First-principles data

| Crystal | Case | Functional | Remark | log10 gas pressure (bar, 25 °C) | log10 gas pressure (bar, 100 °C) | log10 gas pressure (bar, 400 °C) |
|---|---|---|---|---|---|---|
| one additional Ar atom incorporated in an amorphous Ti<sub>35</sub>Si<sub>22</sub>N<sub>43</sub> matrix | mean over cells, most stable site half filled in equilibrium with ideal Ar gas | r2SCAN meta-GGA | not checked against measurements; a most stable site has a host atom moved to another place, and a lower one may have been missed; a learned potential made the glass | 44.5 | 36.9 | 23.2 |
| one additional Cl atom incorporated in an amorphous Ru<sub>70</sub>Ta<sub>30</sub> matrix | average over structural realizations, fractional occupancy 0.5 at the lowest-energy site, at equilibrium in an ideal Cl<sub>2</sub> atmosphere | PBEsol on rescaled r2SCAN geometries | not checked against measurements; a most stable site has a host atom moved to another place, and a lower one may have been missed; a learned potential made the glass | 34.0 | 29.1 | 20.2 |
| an extra O atom in amorphous Ru50Zr50 | mean over cells, most stable site half filled in equilibrium with ideal triplet O2 gas | r2SCAN meta-GGA | not checked against measurements; a most stable site has a host atom moved to another place, and a lower one may have been missed; a learned potential made the glass | -160.8 | -126.7 | -66.2 |
| one additional O atom incorporated in an amorphous Ti<sub>35</sub>Al<sub>15</sub>N<sub>50</sub> matrix | mean over configurations, site fraction ½ on the most stable site, ideal triplet O<sub>2</sub> gas reservoir | r2SCAN meta-GGA | not checked against measurements; a most stable site has a host atom moved to another place, and a lower one may have been missed; a learned potential made the glass | -169.4 | -133.4 | -69.8 |